First-principles data

1. CdZn2STe2 (I-4m2), +3% uniaxial strain along [001], other dimensions held: MACE-MPA-0 (machine-learned potential) min. optical phonon freq. at Γ (imag. as negative) 38.16 cm-1
2. inverse perovskite Sr₃SnO, (001) biaxial strain, ε = -2.4%: r2SCAN strain energy 11.31 meV atom⁻¹, average in-plane stress (tensile positive) -2.947 GPa
3. anti-NiAs-type niobium mononitride, (112̄0) biaxial strain, ε = -0.5%: PBEsol min. optical phonon freq. at Γ (imag. as negative) 177.8 cm-1
4. SnGeMoSiO₆ (R3): r²SCAN+rVV10 (remark: doubtful: the cell and its end members may not have kept one structure) formation energy referenced to the R3 phases of Sn₂MoSiO₆ and Ge₂MoSiO₆ -3.682 meV atom⁻¹
5. Nb₂Pt (I4/mcm), (001) biaxial strain, ε = +1.6%: HSE06 cell volume per atom 17.9 A^3/atom
6. Cd₃Mn₂SeTe₄ (I4̄m2): r2SCAN (remark: not the ground state) min. optical phonon freq. at Γ (imag. as negative) 30.38 cm-1
7. CsRb₂InBr₄ (P2/m), [010] axis strained uniaxially by +2.4%: TASK calculated band-gap energy 4.86 eV
8. Ba₂TiSnO₆ (Fm3̄m): AM05 formation energy -2.84 eV per atom
9. ordered In₀.₆Al₀.₄As (Imm2): sX-LDA calculated smallest valence-to-conduction band gap at the same k-point 0.872 eV
10. Hg3Zn2Te5 (I-4m2), -1.2% uniaxial strain along [001]: HSE06 cell volume per atom 32.6 A^3/atom
11. LaMg₃ (P6₃/mmc): optB88-vdW formation energy -0.09 eV per atom; vs expt.: LaMg3 (Fm-3m): formation enthalpy = -12.9 kcal/mol, or -0.14 eV/atom (298 K)
12. LaY₃Sb₂Se₂ (Pm): vdW-DF2 cell volume per atom 30.4 A^3/atom